DFT results

Within r²SCAN, a neutral Rh vacancy in Fe3RhCo2 (P4/mmm) (24-atom cell) is found to have a DOS within ~0.4 eV of EF of 0.481 states/eV per atom, a spin polarisation in the vicinity of the Fermi level of -44.18 %, a total spin moment ms of the cell of 54.64 μ_B and a maximum local spin moment of 3.277 μ_B.
Within GGA-PBEsol, Ag3Ga2Al6 (R-3m) (remark: doubtful) is found to have a DOS within ~0.4 eV of EF of 0.339 states/eV per atom.
Within GGA-PBEsol, I substituting for Te in MgPd5Te (P4/mmm) (1 in 4) is found to have a DOS within ~0.4 eV of EF of 0.324 states/eV per atom.
An Al atom occupying a Ga lattice site in hexagonal CaPd₂Ga₃ intermetallic (P6/mmm, no. 191) (1 in every 18 substituted) was studied in HSE, where its DOS within ~0.4 eV of EF equals 0.351 states/eV per atom.
Within r2SCAN+SOC, hexagonal Ir₃Ni intermetallic (P-6m2, no. 187) is found to have a DOS within ~0.4 eV of EF of 1.280 states/eV per atom.
Within r2SCAN+SOC, a Hf atom occupying a La lattice site in hexagonal LaAg₂Al₃ intermetallic (P6/mmm, no. 191) (1 in every 9 substituted) is found to have a DOS within ~0.4 eV of EF of 0.287 states/eV per atom.
TlHf₂C MAX phase was studied in GGA-PBEsol, where its DOS within ~0.4 eV of EF equals 0.281 states/eV per atom.
Pb substituting for Ag in L12 Pt3Ag (Pm-3m) (25% Pb) was studied in LDA, where its DOS within ~0.4 eV of EF equals 0.922 states/eV per atom.
Within r²SCAN, a Mn atom occupying a Ni lattice site in hexagonal Zr₃IrNi₂Zn₃ intermetallic (P-62m, no. 189) (1 in every 6 substituted) is found to have a DOS within ~0.4 eV of EF of 0.711 states/eV per atom.
Within rSCAN, trigonal Ag₃Y₃Si₂Ge (P31m, no. 157) is found to have a DOS within ~0.4 eV of EF of 0.155 states/eV per atom.
A neutral Ag vacancy in Pd2AgB (R3m) (28-atom cell) was studied in BEEF-vdW, where its DOS within ~0.4 eV of EF equals 0.247 states/eV per atom.
Within optB88-vdW, an In atom occupying a Pd lattice site in trigonal palladium tin fluoride PdSnF₆ (P-31c, no. 163) (1 in every 6 substituted) is found to have a DOS within ~0.4 eV of EF of 0.501 states/eV per atom.
Within HSE, Zn substituting for Al in CuAlSe2 (R3m) (1 in 7) is found to have a DOS within ~0.4 eV of EF of 0.140 states/eV per atom.
Ni3AuSn2Bi (P1) was studied in r2SCAN+rVV10, where its DOS within ~0.4 eV of EF equals 0.491 states/eV per atom.
Within optPBE-vdW, orthorhombic LaPd intermetallic (Pnma, no. 62) is found to have a DOS within ~0.4 eV of EF of 0.768 states/eV per atom.
Within HSE, a neutral Ti vacancy (site 1 of 2) in HfNb2Ti3C6 (C2/m) (36-atom cell) is found to have a DOS within ~0.4 eV of EF of 0.179 states/eV per atom.